First-principles data

We ran r2SCAN+D3(BJ) on the (010) surface of BiInO3 in Pna21 (11.3 Å film) and found that its surface energy is 1.15 J/m².